DFT results

DFT (PBEsol) predicts that a (010) slab of SrCuMnTe3 in P21/m (slab thickness = 8.3 Å) has a surface energy of 0.4 J/m². DFT (PBEsol) predicts that a (010) slab of Cu2HgGeSSe3 in Cm (slab thickness = 12.1 Å) has a surface energy of 0.5 J/m². DFT (r2SCAN) predicts that a (100) slab of Ru2CuAl6 in C2/m (slab thickness = 8.4 Å) has a surface energy of 1.7 J/m². r²SCAN+D3(BJ)+SOC predicts that a (010) slab of Cd4HgS4Te in Imm2 (slab thickness = 8.5 Å) (remark: doubtful: it includes the strain energy of another functional's geometry) has a surface energy of 0.5 J/m². DFT (r2SCAN) gives a (11-20) slab of Hg4ZnSe2Te3 in R3m (slab thickness = 4.4 Å) a surface energy of 0.1 J/m². DFT-LDA gives a (0001) slab of V3N2 in R-3c (slab thickness = 9.4 Å) (remark: doubtful: it includes the strain energy of another functional's geometry) a surface energy of 3.2 J/m². DFT (r2SCAN) gives the (001) surface of SrGeN2 in P21/c (7.9 Å film) a surface energy of 1.3 J/m². PET-OMat-S (machine-learned potential) gives the (110) surface of MgNi2H3 in Cmce (6.0 Å film) a surface energy of 0.9 J/m². HSEsol+SOC predicts that a (110) slab of CaLaPdAu in F-43m (slab thickness = 10.2 Å) (remark: doubtful: it includes the strain energy of another functional's geometry) has a surface energy of 0.8 J/m². DFT (PBEsol) predicts that a (0001) slab of Mg4PdZn2 in R-3m (slab thickness = 21.6 Å) has a surface energy of 0.8 J/m². PBEsol+D3(BJ) predicts that the (110) surface of AuSn in P4/mmm (9.7 Å film) (remark: doubtful: it includes the strain energy of another functional's geometry) has a surface energy of 1.0 J/m². DFT-LDA predicts that a (110) slab of MgTaRu2 in Fm-3m (slab thickness = 6.6 Å) (remark: doubtful: it includes the strain energy of another functional's geometry) has a surface energy of 2.6 J/m². DFT-LDA gives a (110) slab of RbUAuTe3 in Cmcm (slab thickness = 12.5 Å) (remark: doubtful: it includes the strain energy of another functional's geometry) a surface energy of 0.5 J/m². PET-OMAD-S (machine-learned potential) predicts that a (110) slab of Pd4CuAl3 in P4/mmm (slab thickness = 4.3 Å) has a surface energy of 1.4 J/m². PET-OMat-S (machine-learned potential) predicts that a (110) slab of Cu2SnSSe2 in Cmc21 (slab thickness = 5.9 Å) has a surface energy of 0.3 J/m². DFT (PBEsol) predicts that a (10-10) slab of Mn5Ni in P-62m (slab thickness = 11.1 Å) (remark: doubtful) has a surface energy of 3.3 J/m². DFT (PBEsol) predicts that a (11-20) slab of ordered Mg0.5Hg0.5I in R-3m (slab thickness = 12.3 Å) has a surface energy of 0.1 J/m². PET-OMAD-S (machine-learned potential) gives the (100) surface of Pd3S in Cmcm (11.0 Å film) a surface energy of 1.5 J/m². hybrid DFT (HSE06) gives a (10-10) slab of WRh3 in P63/mmc (slab thickness = 4.7 Å) (remark: doubtful: it includes the strain energy of another functional's geometry) a surface energy of 2.7 J/m². EAM (force field) gives the (100) surface of Fe4Pt2Pd3 in C2/m (16.0 Å film) a surface energy of 2.3 J/m². hybrid DFT (HSE06) predicts that the (100) surface of Ce2Pd2Pb in P4/mbm (3.9 Å film) (remark: doubtful: it includes the strain energy of another functional's geometry) has a surface energy of 1.3 J/m². PET-MAD-S 1.6 (machine-learned potential) predicts that the (100) surface of HfNb2N in P4/nmm (9.7 Å film) has a surface energy of 2.6 J/m². PET-OMat-S (machine-learned potential) predicts that the (11-20) surface of V2CoNiSi2 in R-3m (5.7 Å film) has a surface energy of 1.9 J/m². r²SCAN+rVV10 predicts that a (001) slab of MgScNi in Cmcm (slab thickness = 3.8 Å) has a surface energy of 1.5 J/m².